Computed values

PET-OMat-S+D3(BJ) (machine-learned potential) gives neutral helium at an interstitial site in tellurium tetrabromide (C2/c) (30-atom host supercell, Te-rich regime) an energy of formation of 0.4 eV.

PBEsol predicts that a neutral O vacancy in CaAlAsO (P63mc) (32-atom cell, from the pure elements) has an energy of formation of 5.6 eV.

SevenNet-0 (machine-learned potential) predicts that a neutral vacant aluminum site (12-fold site) in LuFe4Al8 (I4/mmm) (26-atom supercell, referenced to the pure elements) has an energy of formation of 1.8 eV.

r²SCAN gives a neutral vacant palladium site (site 1 of 5) in Pd12In3Sb (P4/mmm) (32-atom supercell, referenced to the pure elements) an energy of formation of 1.2 eV.

r2SCAN+SOC gives a neutral vacant hafnium site in ordered Hf0.5Zr0.5V2 (F-43m) (24-atom supercell, referenced to the pure elements) (remark: doubtful: it includes the strain energy of another functional's geometry) an energy of formation of 3.0 eV.

PBEsol predicts that a neutral vacant copper site in TiCu2Al (P6_3/mmc) (32-atom supercell, referenced to the pure elements) has an energy of formation of 1.5 eV.

PBEsol predicts that a neutral tellurium interstitial in Zr4InTe8 (R-3m) (26-atom supercell, referenced to the pure elements) has an energy of formation of 1.1 eV.

HSE06 gives a neutral antimony-on-hafnium antisite in Hf3Ti7Ga3Sb3 (P-62m) (32-atom supercell, referenced to the pure elements) (remark: doubtful: it includes the strain energy of another functional's geometry) an energy of formation of 2.7 eV.

HSE06 gives a neutral vacant sulfur site (site 1 of 4) in TlCr5S8 (C2/m) (28-atom supercell, referenced to the pure elements) (remark: not the ground state; doubtful: it includes the strain energy of another functional's geometry) an energy of formation of 3.0 eV.

PBEsol gives neutral hydrogen at an interstitial site in NbWMo2C2 (P2_1) (24-atom supercell, referenced to the pure elements) an energy of formation of -0.1 eV.

HSE06 gives a neutral vacant oxygen site (site 5 of 5) in vanadium pentoxide (Cc) (28-atom host supercell, V-rich regime) (remark: doubtful: it includes the strain energy of another functional's geometry) an energy of formation of -2.3 eV.

r²SCAN predicts that a neutral scandium-on-sodium antisite (site 2 of 2) in Na2LiScCl6 (R3) (40-atom supercell, referenced to the pure elements) has an energy of formation of 1.1 eV.

TPSS gives a neutral vacant silicon site (next to 1 Ge and 3 Si) in GeSi2 (Pmna) (24-atom host supercell, Si-rich regime) (remark: doubtful: it includes the strain energy of another functional's geometry) an energy of formation of 2.3 eV.

vdW-DF2 predicts that a neutral vacant strontium site (site 2 of 2) in Sr2CaSnTe4 (P2/m) (32-atom supercell, referenced to the pure elements) has an energy of formation of 5.3 eV.

HSE06 predicts that a neutral vacant gallium site in Mg3Ga (Pmmn) (32-atom host supercell, Ga-rich regime) (remark: doubtful: it includes the strain energy of another functional's geometry) has an energy of formation of 1.2 eV.

r²SCAN gives a neutral vacant sulfur site (next to 2 Sn and 1 Ti) in WTiSn2S8 (C2/m) (24-atom supercell, referenced to the pure elements) an energy of formation of 0.7 eV.

PBEsol predicts that a neutral vacant indium site (next to 1 P and 3 Sb) in ordered In0.5Ga0.5P0.5Sb0.5 (Cm) (36-atom supercell, referenced to the pure elements) has an energy of formation of 1.8 eV.

r²SCAN predicts that a neutral copper-on-germanium antisite in Cu5Ge (C2/m) (36-atom host supercell, Cu-rich regime) has an energy of formation of 0.0 eV.

optPBE-vdW gives a neutral vacant zirconium site in CaZr2Pd9 (P4/mmm) (24-atom supercell, referenced to the pure elements) (remark: doubtful: it includes the strain energy of another functional's geometry) an energy of formation of 4.7 eV.

HSE06 gives a neutral vacant nitrogen site (site 4 of 4) in Y3Sc4InN8 (P-4m2) (32-atom supercell, referenced to the pure elements) (remark: doubtful: it includes the strain energy of another functional's geometry) an energy of formation of 2.9 eV.

PBEsol gives a neutral vacant barium site in BaYCo2O5 (P4/mmm) (36-atom supercell, referenced to the pure elements) (remark: doubtful: two programs disagree under PBEsol) an energy of formation of 5.0 eV.

PBEsol predicts that a neutral vacant copper site in Pt2Pd9Cu (P4/mmm) (48-atom supercell, referenced to the pure elements) has an energy of formation of 1.7 eV.

PBEsol predicts that a neutral vacant tungsten site in TiNbWN3 (P-6) (36-atom supercell, referenced to the pure elements) has an energy of formation of 2.7 eV.

HSE06 predicts that a neutral vacant calcium site (site 3 of 3) in Ca5In (P4/mmm) (24-atom host supercell, Ca-rich regime) (remark: doubtful: it includes the strain energy of another functional's geometry) has an energy of formation of 1.2 eV.

PBEsol+D3(BJ) gives a neutral vacant indium site (site 3 of 3) in In5Sn2Bi4 (P2/m) (33-atom supercell, referenced to the pure elements) (remark: doubtful: it includes the strain energy of another functional's geometry) an energy of formation of 0.7 eV.

PET-OMAD-S (machine-learned potential) gives a neutral Ca-on-Sn antisite (8-fold site) in CaMg4Sn3 (P4/mmm) (32-atom cell, from the pure elements) an energy of formation of 3.3 eV.

r2SCAN+SOC predicts that neutral lithium at an interstitial site in ordered Si3.5Ge1.5C2 (P1) (28-atom supercell, referenced to the pure elements) (remark: doubtful: it includes the strain energy of another functional's geometry) has an energy of formation of 1.0 eV.

PBEsol gives a neutral silicon interstitial in BaSi6 (Cmcm) (28-atom host supercell, Si-rich regime) (remark: doubtful: it relaxed to a cell whose proportions differ from the given one's by over 8%) an energy of formation of 2.1 eV.

r²SCAN gives neutral neon at an interstitial site in K2HSBr (P2_1/m) (40-atom supercell, referenced to the pure elements) an energy of formation of 0.4 eV.

BLYP predicts that a neutral molybdenum-on-tungsten antisite in ordered W0.5Mo0.5Ru3 (P-3m1) (48-atom supercell, referenced to the pure elements) (remark: doubtful: it includes the strain energy of another functional's geometry) has an energy of formation of 0.0 eV.

PET-OMat-S (machine-learned potential) gives a neutral vacant arsenic site (site 8 of 8) in ordered In0.375Ga0.625As (P1) (32-atom supercell, referenced to the pure elements) an energy of formation of 2.3 eV.

HSE06 gives a neutral Al-on-Cu antisite in Cu2ZnAlTe4 (I-42m) (32-atom cell, from the pure elements) (remark: doubtful: it includes the strain energy of another functional's geometry) an energy of formation of -1.8 eV.